DFT results

bixbyite In2O3 in Ia-3, Mo on In's site next to N on O's site, charge +1, spin 1/2, on the In site with 6 O at a mean 2.19 Å, about C1 symmetry, nucleus: In with 6 O at 2.12 to 2.24 Å, 3.95 Å from the atom with the most spin
functional: r²SCAN on HSE06 geometries
quadrupole coupling eQVzz/h of ¹¹⁵In: -118 MHz
net spin on the atom (in its Voronoi cell): 0.004 electrons